Crystal; Symmetry; Method; Result
UFeSi; Pnma; DFT-r2SCAN; "uranium 6d occupation number per atom 3.1; barycentre of the filled part of the U 6d band referenced to the Fermi energy -2.97 eV; uranium 5f occupation number per atom 2.9; barycentre of the filled part of the U 5f band referenced to the Fermi energy -0.79 eV; iron 3d occupation number per atom 6.8; barycentre of the filled part of the Fe 3d band referenced to the Fermi energy -2.32 eV"
MoFe₁₄Al; Cmmm; DFT-r2SCAN; "molybdenum 4d occupation number per atom 5.4; barycentre of the filled part of the Mo 4d band referenced to the Fermi energy -3.18 eV; iron 3d occupation number per atom 6.8; barycentre of the filled part of the Fe 3d band referenced to the Fermi energy -2.44 eV; aluminum 3p occupation number per atom 2.8; barycentre of the filled part of the Al 3p band referenced to the Fermi energy -3.73 eV"
Sc₂MgCSb; P4/mmm; DFT-r2SCAN; "scandium 3d occupation number per atom 1.9; barycentre of the filled part of the Sc 3d band referenced to the Fermi energy -2.95 eV; carbon 2p occupation number per atom 3.8; barycentre of the filled part of the C 2p band referenced to the Fermi energy -3.12 eV; antimony 5s occupation number per atom 1.6; barycentre of the filled part of the Sb 5s band referenced to the Fermi energy -10.56 eV"
LaAg₂Al₄Si; P4/nmm; DFT-r2SCAN; "lanthanum 5d occupation number per atom 2.3; barycentre of the filled part of the La 5d band referenced to the Fermi energy -2.63 eV; lanthanum 4f occupation number per atom 0.2; barycentre of the filled part of the La 4f band referenced to the Fermi energy -1.69 eV; silver 4d occupation number per atom 9.7; barycentre of the filled part of the Ag 4d band referenced to the Fermi energy -6.41 eV"
Ba2TiOF6; Cc; DFT-r2SCAN; "fluorine 2p occupation number per atom 5.7; centroid of the occupied F 2p PDOS (E_VBM = 0) -2.12 eV"
C₈H₈Cl₂O₆; P2₁/c; r2SCAN+rVV10; "chlorine 3p occupation number per atom 5.0; centroid of the occupied Cl 3p PDOS (E_VBM = 0) -2.84 eV"
NdAl3(BO3)4; R32; DFT-r2SCAN; "neodymium 5d occupation number per atom 1.1; centroid of the occupied Nd 5d PDOS (E_VBM = 0) -3.15 eV; aluminum 3p occupation number per atom 0.7; centroid of the occupied Al 3p PDOS (E_VBM = 0) -4.58 eV; boron 2p occupation number per atom 1.0; centroid of the occupied B 2p PDOS (E_VBM = 0) -4.76 eV"
Cs₂KMoCl₆; Fm3̄m; r2SCAN+U+rVV10; "cesium 5p occupation number per atom 6.0; centroid of the occupied Cs 5p PDOS (E_VBM = 0) -6.86 eV; potassium 3p occupation number per atom 6.0; centroid of the occupied K 3p PDOS (E_VBM = 0) -11.90 eV; molybdenum 4d occupation number per atom 4.5; centroid of the occupied Mo 4d PDOS (E_VBM = 0) -2.47 eV"
Ba₆Rh₂PdAg; R3; DFT-r2SCAN; "silver 4d occupation number per atom 9.9; barycentre of the filled part of the Ag 4d band referenced to the Fermi energy -5.02 eV"
Cu₆Au; R3̄m; DFT-r2SCAN; "copper 3d occupation number per atom 9.8; barycentre of the filled part of the Cu 3d band referenced to the Fermi energy -2.83 eV; gold 5d occupation number per atom 9.7; barycentre of the filled part of the Au 5d band referenced to the Fermi energy -5.21 eV"
NaCuNpBr₆; P3̄1c; r2SCAN+U+rVV10; "copper 3d occupation number per atom 9.9; centroid of the occupied Cu 3d PDOS (E_VBM = 0) -1.21 eV; neptunium 6d occupation number per atom 2.2; neptunium 5f occupation number per atom 3.9; centroid of the occupied Np 5f PDOS (E_VBM = 0) -1.28 eV; bromine 4p occupation number per atom 5.4"
TiNbPdZn; P4mm; DFT-r2SCAN; "titanium 3d occupation number per atom 2.8; barycentre of the filled part of the Ti 3d band referenced to the Fermi energy -1.53 eV; niobium 4d occupation number per atom 4.5; barycentre of the filled part of the Nb 4d band referenced to the Fermi energy -1.80 eV; palladium 4d occupation number per atom 9.4; barycentre of the filled part of the Pd 4d band referenced to the Fermi energy -3.51 eV"
Ca₂InTaO₆; C2/m; DFT-r2SCAN; "indium 5s occupation number per atom 0.5; centroid of the occupied In 5s PDOS (E_VBM = 0) -5.17 eV; indium 5p occupation number per atom 0.7; centroid of the occupied In 5p PDOS (E_VBM = 0) -3.21 eV; tantalum 5d occupation number per atom 2.4; centroid of the occupied Ta 5d PDOS (E_VBM = 0) -3.29 eV"
K₂AgU₂Se₆; C2/m; r2SCAN+rVV10; "potassium 3p occupation number per atom 6.0; centroid of the occupied K 3p PDOS (E_VBM = 0) -14.08 eV; silver 4d occupation number per atom 9.9; centroid of the occupied Ag 4d PDOS (E_VBM = 0) -3.47 eV; uranium 6d occupation number per atom 2.5; uranium 5f occupation number per atom 2.8"
La₄Ni₃Cu; Pmm2; DFT-r2SCAN; "copper 3d occupation number per atom 9.6; barycentre of the filled part of the Cu 3d band referenced to the Fermi energy -3.39 eV"
HfTcFeSb; F4̄3m; DFT-r2SCAN; "hafnium 5d occupation number per atom 3.2; centroid of the occupied Hf 5d PDOS (E_VBM = 0) -3.02 eV; technetium 4d occupation number per atom 6.5; centroid of the occupied Tc 4d PDOS (E_VBM = 0) -2.37 eV; iron 3d occupation number per atom 7.1; centroid of the occupied Fe 3d PDOS (E_VBM = 0) -1.70 eV"